Simulation summary

Calculations on a Ga atom (bonded to 4 O at 1.83 to 1.86 Å) in low-density a-InGaZnO4 model with ρ = 4.75 g·cm⁻³ (defect-free quenched configuration #3) with LAK on r²SCAN geometries (remark: such values missed their lab check; a learned potential made the glass) yield a quadrupole coupling C_Q of ⁷¹Ga of 15.6 MHz.
With HSE06 on r²SCAN geometries, we obtain for a Ga atom (bonded to 4 O; 3.35 Å from the defect) at an O vacancy holding one H (charge +1; as H on metal; the missing O was bonded to 4 Zn; nearest metals Zn at 1.9 Å, Zn at 2.1 Å, Zn at 2.4 Å, Zn at 2.8 Å and Zn at 2.9 Å) in amorphous 1:1:4 indium-gallium-zinc oxide (remark: such values missed their lab check; a learned potential made the glass) a quadrupole coupling C_Q of ⁷¹Ga of 15.7 MHz.
With HSE06 on r²SCAN geometries, we obtain for a Ga atom (bonded to 4 O; to 5 O without the defect; 2.42 Å from the defect) at interstitial H (charge +1; as a hydroxyl; nearest metals Ga at 2.4 Å, In at 2.4 Å, In at 2.7 Å, Zn at 2.8 Å and Zn at 3.0 Å) in amorphous 2:1:2 indium-gallium-zinc oxide (remark: such values missed their lab check; a learned potential made the glass) a quadrupole coupling C_Q of ⁷¹Ga of 19.3 MHz.
With r²SCAN with semicore states, we obtain for a Ga atom (bonded to 4 O at 1.82 to 1.92 Å) (the higher in coupling of 2 such) in amorphous oxide of In and Ga in the atomic ratio 1:2 (defect-free quenched configuration #2) (remark: such values missed their lab check; a learned potential made the glass) a quadrupole coupling C_Q of ⁷¹Ga of 22.1 MHz.
Calculations on a Ga atom (bonded to 5 O at 1.87 to 2.19 Å) in amorphous oxide of Ga and Zn in the atomic ratio 2:1 (defect-free quenched configuration #1) with LAK on r²SCAN geometries (remark: such values missed their lab check; a learned potential made the glass) yield a quadrupole coupling C_Q of ⁷¹Ga of 8.4 MHz.
Calculations on a Ga atom (bonded to 5 O; 3.09 Å from the defect) at an O vacancy (charge 0; the missing O was bonded to 1 In, 1 Ga and 1 Zn; nearest metals Ga at 1.4 Å, Zn at 1.6 Å, In at 2.4 Å, Ga at 3.1 Å and In at 3.4 Å) in amorphous 1:3:2 indium-gallium-zinc oxide with DFT (r2SCAN) (remark: such values missed their lab check; a learned potential made the glass) yield a quadrupole coupling C_Q of ⁷¹Ga of -12.3 MHz and a field-gradient asymmetry η of 0.62.
With LAK on r²SCAN geometries, we obtain for a Ga atom (bonded to 4 O at 1.82 to 1.91 Å) in amorphous oxide of In and Ga in the atomic ratio 1:5 (defect-free quenched configuration #2) (remark: such values missed their lab check; a learned potential made the glass) a quadrupole coupling C_Q of ⁷¹Ga of 13.2 MHz.
Calculations on a Ga atom (with a share of the trapped electrons; neighbours O at 1.85, 1.91 and 1.95 Å; nearest metal In at 2.75 Å; 1.55 Å from the defect) at an O vacancy (charge 0; the missing O was bonded to 2 In, 1 Ga and 1 Zn; nearest metals Ga at 1.6 Å, In at 1.7 Å, Zn at 2.1 Å, In at 2.5 Å and In at 3.5 Å) in amorphous 2:3:1 indium-gallium-zinc oxide with LAK on r²SCAN geometries (remark: such values missed their lab check; a learned potential made the glass) yield a quadrupole coupling C_Q of ⁷¹Ga of -14.8 MHz and a field-gradient asymmetry η of 0.28.
Calculations on a Ga atom (bonded to 5 O; to 4 O without the defect; 3.59 Å from the defect) at an O vacancy holding one H (charge -1; as H on metal; the missing O was bonded to 2 In and 1 Ga; nearest metals In at 2.0 Å, In at 2.0 Å, In at 3.4 Å, In at 3.4 Å and In at 3.5 Å) in amorphous In-Ga oxide (In:Ga = 3:1) with LAK on r²SCAN geometries (remark: such values missed their lab check; a learned potential made the glass; metals trap two of the electrons, and in HSE06 such forms are almost never as stable as charge +1) yield a quadrupole coupling C_Q of ⁷¹Ga of -5.5 MHz.
Calculations on a Ga atom (bonded to 5 O; 3.93 Å from the defect) at interstitial H (charge -1; as H on metal; nearest metals In at 1.7 Å, Ga at 2.9 Å, In at 3.0 Å, In at 3.4 Å and In at 3.4 Å) in amorphous 3:1:2 indium-gallium-zinc oxide with HSE06 on r²SCAN geometries (remark: such values missed their lab check; a learned potential made the glass; usually not the lowest form at this charge) yield a quadrupole coupling C_Q of ⁷¹Ga of -15.4 MHz.
Calculations on a Ga atom (bonded to 4 O at 1.82 to 1.94 Å) in amorphous 2:1:1 indium-gallium-zinc oxide (defect-free quenched configuration #5) with r²SCAN with semicore states (remark: such values missed their lab check; a learned potential made the glass) yield a quadrupole coupling C_Q of ⁷¹Ga of -23.1 MHz.
With DFT (r2SCAN), we obtain for a Ga atom (bonded to 4 O; 3.27 Å from the defect) at an O vacancy (charge +2; the missing O was bonded to 2 Ga and 1 Zn; nearest metals Ga at 2.0 Å, Zn at 2.4 Å, Ga at 2.9 Å, Ga at 3.0 Å and Ga at 3.1 Å) in amorphous oxide of Ga and Zn in the atomic ratio 5:1 (remark: such values missed their lab check; a learned potential made the glass; includes a lasting rearrangement of the glass) a quadrupole coupling C_Q of ⁷¹Ga of 33.1 MHz and a field-gradient asymmetry η of 0.39.
Calculations on a Ga atom (bonded to 4 O at 1.82 to 1.87 Å) (the higher in coupling of 2 such) in amorphous 1:2:1 indium-gallium-zinc oxide (defect-free quenched configuration #3) with DFT (r2SCAN) (remark: such values missed their lab check; a learned potential made the glass) yield a quadrupole coupling C_Q of ⁷¹Ga of 7.0 MHz and a field-gradient asymmetry η of 0.13.
With DFT (r2SCAN), we obtain for a Ga atom (bonded to 4 O; 3.86 Å from the defect) at interstitial H (charge -1; as H on metal; nearest metals Zn at 1.7 Å, In at 1.9 Å, In at 3.0 Å, In at 3.3 Å and Ga at 3.4 Å) in amorphous In-Ga-Zn oxide (In:Ga:Zn = 3:1:1) (remark: such values missed their lab check; a learned potential made the glass; usually not the lowest form at this charge) a quadrupole coupling C_Q of ⁷¹Ga of 20.0 MHz and a field-gradient asymmetry η of 0.52.
With DFT (r2SCAN), we obtain for a Ga atom (bonded to 5 O; 2.83 Å from the defect) at an O vacancy holding one H (charge +1; as H on metal; the missing O was bonded to 3 Ga; nearest metals Ga at 1.8 Å, Ga at 2.3 Å, Ga at 2.8 Å, Ga at 3.0 Å and Ga at 3.1 Å) in amorphous 1:4:1 indium-gallium-zinc oxide (remark: such values missed their lab check; a learned potential made the glass) a quadrupole coupling C_Q of ⁷¹Ga of -15.1 MHz and a field-gradient asymmetry η of 0.54.
With HSE06 on r²SCAN geometries, we obtain for a Ga atom (bonded to 4 O at 1.83 to 1.89 Å) in amorphous oxide of In and Ga in the atomic ratio 1:1 (defect-free quenched configuration #3) (remark: such values missed their lab check; a learned potential made the glass) a quadrupole coupling C_Q of ⁷¹Ga of 19.4 MHz.